First-principles data

Nb5Pt intermetallic in P-1 / HSE03 / calculated band gap E_g 0.00 eV